{"formula": "Ti2RuCu", "sg": "P4/mmm", "xc": "r2SCAN", "average volume per atom [Å³ per atom]": 14.3}
{"formula": "YPd2Si", "sg": "Pnma, no. 62", "xc": "r2SCAN", "average imaginary part of the interband relative permittivity (800–2500 nm)": 31}
{"formula": "CaPdSb2", "sg": "Cmcm, no. 63", "xc": "r²SCAN+rVV10", "hyperbolic bandwidth [eV]": 0.00, "average imaginary part of the interband relative permittivity (800–2500 nm)": 22}
{"formula": "C8H18BBr2NO2", "sg": "P-1, no. 2", "xc": "r²SCAN+rVV10", "electron effective mass m* [m_0]": 11.00}